aqueous [Ir(OH)$_{6}$]³⁻ ion, singlet octahedral complex by B3LYP-D4/C-PCM with no outer waters -> Ir–OH bond length 2.092 Å